Calculated properties

Within PBE+D3, GaAl2BN4 (Cm) (remark: doubtful: it includes the strain energy of another functional's geometry) is found to have a formation energy from the elements of -0.74 eV per atom.